First-principles data

| crystal | system | theory | remark | result |
|---|---|---|---|---|
| a-Si₃N₄ slab terminated by NH₂ (4.3 nm⁻²) and NH (4.3 nm⁻²) | reaction N-H* + HfCl4 → N-HfCl3* + HCl at a full inhibitor layer of butyltrihydroxysilane (bound by Si(nBu)(OH)3 + NH2* → SiC4H11O3* + NH3; 3.4 per nm²), less one molecule per cell,, 1.16 nm² cell, gas at 10 Pa | transition-state theory on HSE06-D3(BJ)//r2SCAN+rVV10 | not checked against measurements; an unconfirmed saddle; its edge-sharing tetrahedra may be unusually reactive; one patch of a glass that a learned potential made; the reference layer relaxed to a lower form; the slab has a lower form; with estimated vibrations | lg(k/s⁻¹) for the reaction starting from the adsorbed state, 250 °C -4.6 |
| a-SiO₂ with a surface OH coverage of 4.1 per nm² | reaction WF6 → WF5* + F* at a full inhibitor layer of (dimethylamino)trimethylsilane (bound by SiMe3(NMe2) + H* → SiC3H9* + C2H7N; 2.8 per nm²), 1.45 nm² cell, gas at 10 Pa | transition-state theory on rev-vdW-DF2//r2SCAN+rVV10 | not checked against measurements; from a constrained structure, not a true saddle; includes a rearrangement of the surface; one patch of a glass that a learned potential made; the slab has a lower form; with estimated vibrations | lg(k/s⁻¹) for the reaction starting from the adsorbed state, 400 °C 2.8 |
| a-Al₂O₃ with a surface OH coverage of 7.2 per nm² | reaction C2H5* + H2 → C2H6 + H* at a full inhibitor layer of iodoethane (bound by EtI + H* → C2H5* + HI; 4.5 per nm²), 1.11 nm² cell, gas at 10 Pa | transition-state theory on rev-vdW-DF2//r2SCAN+rVV10 | r2SCAN+rVV10 missed its lab check on layers' densities and losses; one patch of a glass that a learned potential made; the slab has a lower form; with estimated vibrations | lg(k/s⁻¹) for the reaction starting from the adsorbed state, 250 °C -23.5 |